r²SCAN with semicore states predicts that an O atom (bonded to 2 In and 2 Zn at 2.09 to 2.13 Å) in amorphous InGaZnO4 (cooled at 3 K/ps) (defect-free, quenched sample 8) (remark: such values missed their lab check; a learned potential made the glass) has a ¹⁷O C_Q of 3.73 MHz.

LAK on r²SCAN geometries gives an O atom (bonded to 1 In, 1 Ga and 1 Zn at 1.92 to 2.05 Å) in amorphous mixed oxide of indium, gallium and zinc in the atomic proportions 3:1:2 (quenched, defect-free, sample ID 5) (remark: such values missed their lab check; a learned potential made the glass) a ¹⁷O C_Q of 4.19 MHz.